Computed values

Formula, Symmetry, Case, Method, Remark, Result
carborundum (SiC), P6_3mc, "N substituting for Si at the (0001) triple Shockley-type stacking fault, (5,3) in Zhdanov notation,, 4H polytype, Zhdanov notation read towards the Si face, charge state +1, referenced to its bulk cubic site on the lower-energy side of the polar fault", PBEsol on rescaled r2SCAN geometries (VASP), not checked against measurements; uncertain by about 0.01 eV from the potential step across the fault, relative defect energy ΔE at a cubic (k) site 0.9 Å from the fault mid-plane towards the anion-polar face 0.190 eV; relative energy of the site with local hexagonal stacking 1.6 Å from the fault midplane on the cation-face side 0.249 eV; relative defect energy ΔE at a cubic (k) site 3.5 Å from the fault mid-plane towards the anion-polar face 0.114 eV
germanium (Ge), Fd-3m, "boron replacing germanium at the intrinsic stacking fault on the (111) plane, q = 0, with its own carrier (heavy-doping limit), referenced to the same site in the bulk", PBEsol on rescaled r2SCAN geometries (VASP), not checked against measurements, site energy at 0.4 Å from the fault center (hexagonal stacking) 0.039 eV; site energy at 2.9 Å from the fault center (hexagonal stacking) 0.035 eV; relative energy of the site with local cubic stacking at a distance of 3.7 Å from the middle of the fault -0.010 eV